DFT results

Cu3Ga3Te4Se2 (C2), (310) surface
functional: r2SCAN+rVV10
surface formation energy: 0.6 J/m2

Cs6Cu3MnTa2Se4S8 (Fddd), (012) surface
functional: DFT (r2SCAN)
surface formation energy: 0.2 J/m2

CsIn2GaTh3Te3 (C2/m), (001) surface, another cut
functional: r2SCAN+rVV10
surface formation energy: 0.5 J/m2

(101̄0)-oriented Os₃WZrY surface (P6₃mc)
functional: DFT (r2SCAN)
surface formation energy: 2.4 J/m2

(101̄1)-oriented ZrBaTeO₆ surface (P312)
functional: DFT (r2SCAN)
surface formation energy: 0.9 J/m2

(101̄1)-oriented Re₃B₄ surface (P6₃/mmc)
functional: DFT-PBEsol
surface formation energy: 3.8 J/m2

SnClF3 (I41/a), (231) surface
functional: DFT (r2SCAN)
surface formation energy: 0.1 J/m2

(103)-oriented Fe₂Mn₄V₅ surface (I4/mmm)
functional: DFT (r2SCAN)
surface formation energy: 2.5 J/m2

(110)-oriented PdRb₂GeO₄ surface (P4₂/n)
functional: DFT (r2SCAN)
remark: may be polar
surface formation energy: 0.4 J/m2

(101̄)-oriented Ir₇Rh₃Ni₂W₄ surface (Pm), NM calculation
functional: DFT (r2SCAN)
surface formation energy: 3.0 J/m2

(101̄)-oriented N₂O₅S₂F₄ surface (P1)
functional: r2SCAN+rVV10
surface formation energy: 0.1 J/m2

(211)-oriented InLu₂Si₂ surface (P4/mbm)
functional: DFT (r2SCAN)
surface formation energy: 1.0 J/m2

CsPa3O2N4 (C2/m), (001) surface
functional: r2SCAN+rVV10
surface formation energy: 0.4 J/m2

Sc5Hf2Ta3Os10 (Immm), (100) surface
functional: DFT (r2SCAN)
surface formation energy: 2.9 J/m2

(0001)-oriented Pt₃Ti₁₁B₁₂C₄ surface (P3̄m1)
functional: DFT (r2SCAN)
surface formation energy: 1.4 J/m2

(112̄2)-oriented hexagonal zirconium monoxide surface (P6̄2m)
functional: DFT (r2SCAN)
surface formation energy: 1.8 J/m2